Computed values

Al$_{2}$NP in R3m by DFT (r2SCAN) → cell volume per atom 15.1 Å^3/atom
K$_{2}$TaNbO$_{6}$ in Fm$\bar{3}$m by HSE06@PBE → calculated bandgap energy 3.67 eV; vs lab value: KTa0.5Nb0.5O3 (alloy): band gap 3.6 eV
α-germanium telluride by DFT (PBEsol) → unit cell dimension a 4.156 Å, lattice parameter c 10.44 Å, ρ 6.384 g/cm^3, mean nearest-neighbour distance 2.827 Å, minimum first-shell coordination distance d$_{min}$ of Te 2.827 Å, distance from Te to its farthest first-shell neighbor 3.115 Å; vs lab value: a = 4.17, c = 10.66 Å (rhombohedral), density 6.14 g/cm³
HfZrTi2Ir4Si4 in Pm by DFT (PBE) → minimum first-shell coordination distance d$_{min}$ of Ir 2.412 Å, distance from Ir to its farthest first-shell neighbor 2.522 Å